Computed values

Compound, Space group, Case, Theory, Remark, Result
ordered ZnTe0.75Se0.25, P-43m, -, PBEsol, without LO-TO splitting, ω_max(Γ) 190 cm^-1
rutile TaO2, -, at 6 GPa, WC, -, DOS near EF (about ±0.2 eV) 0.392 states/eV per atom
Na3AlCSe, Ima2, -, WC, -, direction-averaged hole mass mh (harmonic mean) 1.615 m0
scandium arsenide ScAs, Fm-3m, using the ScSb cell parameters, PBE, -, Poisson's ratio (Voigt–Reuss–Hill average) 0.150; isotropic aggregate VP 4.246 km/s; shear sound speed (polycrystalline) 2.725 km/s; Debye temperature from elastic constants 302.5 K